Calculated properties

| crystal | symmetry | system | functional | remark | result |
|---|---|---|---|---|---|
| HfZrO4 (HZO) | Pc, #7 | magnesium incorporated on the hafnium sublattice neighboring fluorine incorporated on the oxygen sublattice (Mg_{Hf}–F_{O}), alloy with ordered site occupancy | HSE | - | binding energy (positive if they attract) (Fermi level at mid-gap) 0.85 eV; binding energy (positive if they attract) (Fermi level at the conduction band's bottom) 0.26 eV |
| diamond cubic Si | Fd-3m | C on Si's site next to a vacancy of Si | HSE | - | binding energy (positive if they attract) (C_Si(0) + v_Si(+1) → C_Si–v_Si(+1)) 0.43 eV; binding energy (positive if they attract) (C_Si(0) + v_Si(0) → C_Si–v_Si(0)) 0.37 eV; binding energy (positive if they attract) (C_Si(0) + v_Si(-1) → C_Si–v_Si(-1)) 0.49 eV |
| baddeleyite-type hafnia | - | oxygen vacancy neighboring nitrogen incorporated on the oxygen sublattice (V_{O}–N_{O}) | PBE0 | N_O–v_O(+6) may not be converged | binding energy (positive if they attract) (N_O(+4) + v_O(+2) → N_O–v_O(+6)) -0.93 eV |
| low quartz (silicon dioxide) | - | potassium interstitial defect neighboring hafnium incorporated on the silicon sublattice (K_{i}–Hf_{Si}) | r²SCAN | the host may rearrange around Hf_Si–K_i(-1); the host may rearrange around K_i(-1) | binding energy (positive if they attract) (Hf_Si(0) + K_i(-1) → Hf_Si–K_i(-1)) 0.73 eV |
| diamond-cubic germanium | - | phosphorus substitutional neighboring an aluminum substitutional (P_{Ge}–Al_{Ge}) | HSE | - | binding energy (positive if they attract) (Fermi level at the valence band's top) 0.67 eV; binding energy (positive if they attract) (Fermi level at mid-gap) 0.67 eV; binding energy (positive if they attract) (Fermi level at the conduction band's bottom) 0.67 eV; binding energy (positive if they attract) (between neutral defects) 1.42 eV |
| wurtzite GaN | P63mc | Fe on Ga's site next to Zn on Ga's site | r²SCAN | - | binding energy (positive if they attract) (Fe_Ga(0) + Zn_Ga(0) → Fe_Ga–Zn_Ga(0)) 0.46 eV; binding energy (positive if they attract) (Fe_Ga(0) + Zn_Ga(-1) → Fe_Ga–Zn_Ga(-1)) 0.04 eV |
| hexagonal lanthana | P-3m1, #164 | strontium incorporated on the lanthanum sublattice neighboring hafnium incorporated on the lanthanum sublattice (Sr_{La}–Hf_{La}) | HSE | the host may rearrange around Sr_La(+1) | binding energy (positive if they attract) (Fermi level at the host's own trapped hole's level) 0.34 eV |
| InGaZnO4 | P2/m | N on O's site next to interstitial F, an ordered alloy | PBE0 | N_O–F_i can rearrange into a lower defect; F_i can rearrange into a lower defect | binding energy (positive if they attract) (N_O(0) + F_i(-1) → N_O–F_i(-1)) -0.05 eV; binding energy (positive if they attract) (N_O(-1) + F_i(-1) → N_O–F_i(-2)) -0.43 eV |
| sapphire (aluminum oxide) | - | zinc incorporated on the aluminum sublattice neighboring hafnium incorporated on the aluminum sublattice (Zn_{Al}–Hf_{Al}) | HSE | Hf_Al–Zn_Al(-2) is lower with its parts further apart | binding energy (positive if they attract) (Hf_Al(-1) + Zn_Al(-1) → Hf_Al–Zn_Al(-2)) -0.04 eV |
| monoclinic zirconium dioxide | P21/c, #14 | magnesium incorporated on the zirconium sublattice neighboring calcium incorporated on the zirconium sublattice (Mg_{Zr}–Ca_{Zr}) | HSE | - | binding energy (positive if they attract) (Fermi level at mid-gap) -0.57 eV; binding energy (positive if they attract) (Fermi level at the conduction band's bottom) -0.57 eV |
| 4H-silicon carbide | P63mc, #186 | sulfur incorporated on the carbon sublattice neighboring sulfur incorporated on the carbon sublattice (S_{C}–S_{C}) | HSE | - | binding energy (positive if they attract) (S_C(+1) + S_C(+2) → S_C–S_C(+3)) -0.89 eV; binding energy (positive if they attract) (S_C(+1) + S_C(+1) → S_C–S_C(+2)) -0.20 eV; binding energy (positive if they attract) (S_C(0) + S_C(+1) → S_C–S_C(+1)) 0.05 eV; binding energy (positive if they attract) (S_C(0) + S_C(0) → S_C–S_C(0)) 0.09 eV |
| BN (boron nitride) | F-43m, #216 | magnesium incorporated on the boron sublattice neighboring carbon incorporated on the nitrogen sublattice (Mg_{B}–C_{N}) | HSE | - | binding energy (positive if they attract) (C_N(+1) + Mg_B(0) → C_N–Mg_B(+1)) 1.52 eV; binding energy (positive if they attract) (C_N(0) + Mg_B(0) → C_N–Mg_B(0)) 1.79 eV; binding energy (positive if they attract) (C_N(0) + Mg_B(-1) → C_N–Mg_B(-1)) 0.77 eV; binding energy (positive if they attract) (C_N(-1) + Mg_B(-1) → C_N–Mg_B(-2)) -2.32 eV |